Computed values

A surface Ti atom (bonded to 6 N; 3.5 Å below the surface's top heavy atom; one of 12 alike) of TiN(111), with a full layer of NH in the places of the next N was studied in RPBE ΔSCF on r2SCAN+rVV10 geometries (remark: its lab check passed, but had no case like this; an idealized termination; its calibration, in a metal, may not carry over), where its core-level Ti 2p3/2 binding energy (from the Fermi level, calibrated to one measured line) equals 454.74 eV.

A surface Ti atom (bonded to 8 Si, and to Br of the adsorbate; level with the adsorbate-free surface's top heavy atom) beside intact adsorbed HBr on bare C54-TiSi2(001) (coverage 0.64 per nm²) was studied in PBEsol ΔSCF on r2SCAN+rVV10 geometries (remark: its lab check passed, but had no case like this; the thin slab distorts; the surface is metastable, as it has a lower form; its calibration, in a metal, may not carry over; at best metastable, as a reacted form is lower), where its core-level Ti 2p3/2 binding energy (from the Fermi level, calibrated to one measured line) equals 453.84 eV.